DFT results

Task: estimate the rev-vdW-DF2 result for H2O adsorbed on Al/Ni-terminated NiAl(110) precovered with 10.7 O per nm² (0.94 nm² cell) (remark: the surface itself rearranges).
Answer: shortest adsorbate-to-substrate O–Al bond distance 1.96 Å and O-H bond length of the adsorbed species 0.98 Å

Q: What does rev-vdW-DF2 give for CF3C(O)CC(CF3)O on Al-terminated θ-CuAl2(001)?
A: The shortest adsorbate-to-substrate O–Al bond distance is 1.80 Å, the shortest adsorbate-to-substrate C–Al bond distance is 2.00 Å, the longest O-C bond length in the adsorbate is 1.52 Å, the longest C-C bond length in the adsorbate is 1.52 Å and the longest C-F bond length in the adsorbate is 1.39 Å.